Simulation summary

| Crystal | Space group | Theory | Cell volume per atom [Å3/atom] |
|---|---|---|---|
| Pb₇Te₈Tl | Fm-3m | r²SCAN+rVV10 | 34 |